First-principles data

At the RPBE level, Mg at the Σ13 (314̄0)[0001] STGB in hcp Ru (one solute atom per 0.83 nm²) (remark: only its sign in r2SCAN was checked against measurements; the host has moments that may be an artifact) shows a Rice-Wang change in work of separation per solute atom, solute at its most stable site on either fracture surface (negative if embrittling) of -0.74 eV.
At the r2SCAN on HSE06 geometries level, a nearest-neighbor Mn_Ga–Nᵢ pair in GaN (charge -1, spin 2, about Cs symmetry, nucleus: Ga with 4 N at 1.92 to 1.96 Å, 3.07 Å from the atom with the most spin, mean of 2 alike) (remark: the isotropic part lacks core polarization; in a test radical the isotropic part was over 25% off the all-electron value) shows a ⁶⁹Ga isotropic hyperfine coupling of 9.29 MHz and a Ga-69 dipolar hyperfine constant A_dip (A∥ = A_iso + 2A_dip) of 0.76 MHz.